DFT results

| crystal | case | functional | remark | result |
|---|---|---|---|---|
| water attack on cluster-modeled WO3 (WO2(OH)-OWO2OH) with W-O bond rupture in aqueous solution | cluster-continuum, 1 added explicit waters, pure H2O, hydrolysis path | ωB97M-V/C-PCM//B3LYP-D4 | this method missed its lab check; the metal has fewer neighbors than in many solids, so may react far more easily than its film; the metal may hold too few waters; ωB97M-V's barriers on metals are below measured ones; forms with a further bridge, which can be much lower, were left out | Gibbs energy barrier at 25 °C (largest rise from the reactants or any minimum reached first) 42.9 kJ/mol; log10 of the Eyring rate per bond in s⁻¹ (25 °C, in pure water) 5.3 |
| H3PO4-mediated Al–P bond scission in the AlP model cluster Al(OH)2(H2O)-PH2 in water | plus 3 explicit H2O, etchant conc. 1 M, proceeding directly with no adduct on a path other than the lowest found | PBE0-D3(BJ)/SMD//B3LYP-D4 | this method missed its lab check; the vibrations don't confirm a saddle; the metal has fewer neighbors than in many solids, so may react far more easily than its film; the metal may hold too few waters; ωB97M-V's barriers on metals are below measured ones | Gibbs energy barrier at 25 °C (largest rise from the reactants or any minimum reached first) 34.9 kJ/mol |
| reaction of Si(NH2)(OH)2-N(SiH3)2 (cluster model of silicon nitride) with HO2⁻ in water that cleaves the Si-N bond of the cluster while leaving the O-O bond of HO2⁻ intact | plus 3 explicit H2O, etchant conc. 1 M, proceeding associatively | r2SCAN-D4/SMD//B3LYP-D4 | this method missed its lab check; ωB97M-V's Si-N barriers are far below those from measured etch rates | Gibbs energy barrier at 25 °C (largest rise from the reactants or any minimum reached first) 53.5 kJ/mol; log10 of the Eyring rate per bond in s⁻¹ (25 °C, 1 mol/L of etchant) 3.4 |
| oxidation of SiH2(OH)-SiH3 (a cluster analogue of silicon) at its Si-Si linkage by H2O2 plus HF in aqueous media | multi-step oxidation pathway, 3 extra explicit waters, 1 mol L⁻¹ pre-associated etchant | ωB97M-V/C-PCM//B3LYP-D4 | this method missed its lab check | Gibbs energy barrier at 25 °C (largest rise from the reactants or any minimum reached first) 106.0 kJ/mol; log10 of the Eyring rate per bond in s⁻¹ (25 °C, 1 mol/L of preassociated etchant) -5.8 |
| the aqueous cleavage of the Si-C bond of Si(OSiH3)2(OH)-CH3 (a cluster model of a low-k organosilicate) by NH2O⁻ | 3 further explicit waters, etchant at 1 mol/L, a second alternative to the lowest path found, associative path | ωB97M-V/C-PCM//B3LYP-D4 | this method missed its lab check | Gibbs energy barrier at 25 °C (largest rise from the reactants or any minimum reached first) 158.4 kJ/mol |
| Ga-O bond cleavage of the Ga silicate cluster model Ga(OH)2(H2O)-OSi(OH)3 by acid hydrolysis with H3O⁺ in water | 3 extra explicit H2O, [etchant] = 1 M, hydrolysis pathway | LC-ωPBE-D3(BJ)/SMD//B3LYP-D4 | this method missed its lab check; the metal has fewer neighbors than in many solids, so may react far more easily than its film; the metal may hold too few waters; ωB97M-V's barriers on metals are below measured ones; forms with a further bridge, which can be much lower, were left out | Gibbs energy barrier at 25 °C (largest rise from the reactants or any minimum reached first) 28.6 kJ/mol; log10 of the Eyring rate per bond in s⁻¹ (25 °C, 1 mol/L of etchant) 7.8 |
| the aqueous cleavage of the Si-Si bond of SiF3-SiH2BH3⁻ (a cluster model of boron-doped silicon) by F⁻ | 3 further explicit waters, etchant at 1 mol/L, an alternative to the lowest path found, associative path | ωB97M-V/SMD//B3LYP-D4 | this method missed its lab check; rough, as a constrained structure stands in for a saddle; continuum solvation is poor at so high a charge | Gibbs energy barrier at 25 °C (largest rise from the reactants or any minimum reached first) 145.5 kJ/mol |
| Si–N bond scission by N(CH3)4⁺/OH⁻ in water for the Si(NHSiH3)2(NH2)-NH2 cluster model of silicon nitride | with 3 extra water molecules treated explicitly, 1 mol L⁻¹ preassembled etchant, via an associative pathway | r2SCAN-D4/SMD//B3LYP-D4 | this method missed its lab check; ωB97M-V's Si-N barriers are far below those from measured etch rates | Gibbs energy barrier at 25 °C (largest rise from the reactants or any minimum reached first) 50.9 kJ/mol; log10 of the Eyring rate per bond in s⁻¹ (25 °C, 1 mol/L of preassociated etchant) 3.9 |
| H2O2-mediated oxidation of the Si-Si bond of SiH3-SiH3 (cluster model for Si) in water | 4 more waters included explicitly, 1 mol dm⁻³ etchant, oxidation proceeds stepwise | ωB97M-V/SMD//B3LYP-D4 | this method missed its lab check | Gibbs energy barrier at 25 °C (largest rise from the reactants or any minimum reached first) 126.9 kJ/mol; log10 of the Eyring rate per bond in s⁻¹ (25 °C, 1 mol/L of etchant) -9.4; log10 of the second-order Eyring rate constant per bond in L mol⁻¹ s⁻¹ (25 °C, dilute limit) -9.4 |
| aqueous cleavage of the Si-Si bond of SiH(OSiH3)2-SiH3 (a cluster model of silicon's native oxide) by water (helped by NH3) | plus 3 explicit H2O, etchant conc. 1 M, proceeding associatively | ωB97M-V/C-PCM//B3LYP-D4 | this method missed its lab check | Gibbs energy barrier at 25 °C (largest rise from the reactants or any minimum reached first) 56.6 kJ/mol; log10 of the Eyring rate per bond in s⁻¹ (25 °C, 1 mol/L of etchant) 2.9 |
| reaction of Si(OH)2F-NHSiH3 (cluster model of silicon nitride) with HO2⁻ in water that cleaves the Si-N bond of the cluster while leaving the O-O bond of HO2⁻ intact | plus 3 explicit H2O, etchant conc. 1 M, proceeding associatively | LC-ωPBE-D3(BJ)/SMD//B3LYP-D4 | this method missed its lab check; ωB97M-V's Si-N barriers are far below those from measured etch rates | Gibbs energy barrier at 25 °C (largest rise from the reactants or any minimum reached first) 44.6 kJ/mol; log10 of the Eyring rate per bond in s⁻¹ (25 °C, 1 mol/L of etchant) 5.0 |
| cleavage by HF in water of the Si-O bond linking Si(OH)3 and OSi(CH3)3 in a cluster model of a silylated oxide or low-k film | plus 3 explicit H2O, etchant conc. 1 M, proceeding associatively | ωB97M-V/C-PCM//B3LYP-D4 | this method missed its lab check | Gibbs energy barrier at 25 °C (largest rise from the reactants or any minimum reached first) 80.7 kJ/mol; log10 of the Eyring rate per bond in s⁻¹ (25 °C, 1 mol/L of etchant) -1.3 |